First-principles data

1. clean Ru(0001), reaction HfCpCl3 → C5H4Cl3Hf* + H* (by C-H scission; HfCpCl3 = trichloro(cyclopentadienyl)hafnium), slab cell with a surface area of 1.01 nm²: r2SCAN+rVV10 Bader net atomic charge of the reacting Ru at the saddle point 0.10 e, Bader net atomic charge of the reacting C at the saddle point -0.32 e, Bader net atomic charge of the reacting H at the saddle point -0.03 e